First-principles data

α-cristobalite SiO2(101) with 4.9 Cl per nm², etch step (*O)2SiCl2 + Cl2(g) → (*O)SiCl3 + *OCl (Cl2 breaking the Si-O back bond; once the site has reacted with 1 HCl), 1.63 nm² cell by rev-vdW-DF2//r2SCAN+rVV10 (remark: not checked against measurements) -> reactant adsorption energy (negative if bound) -0.27 eV, energy of the product state with respect to the non-interacting reactants 1.19 eV
Si(100)-(2×1), with one H on each dimer atom, reaction Si-H* + SiH(NMe2)3 → Si-NMe2* + SiH2(NMe2)2 (ligand's swap with surface hydrogen), 1.18 nm² cell by rev-vdW-DF2//r2SCAN+rVV10 (remark: not checked against measurements) -> reactant adsorption energy (negative if bound) -0.59 eV, ΔE_rxn (separated reactants → separated products) 0.08 eV, energy of the adsorbed products relative to the separated reactants, prior to desorption -0.28 eV, desorption energy of the gaseous byproduct 0.36 eV